[r2SCAN] CaLa2Cu [P4mm]: mass density = 5.169 g/cm3, ⟨dNN⟩ = 3.245 Å, unit-cell parameter a = 3.656 Å, lattice constant c = 9.167 Å, average Cu-site bond length (8 nearest neighbors) = 3.117 Å
[r2SCAN] Y3HfCu2 [P4/mmm]: mass density = 6.961 g/cm3, ⟨dNN⟩ = 3.047 Å, unit-cell parameter a = 3.426 Å, lattice constant c = 11.63 Å, first-shell ⟨d⟩ at the Y site = 3.207 Å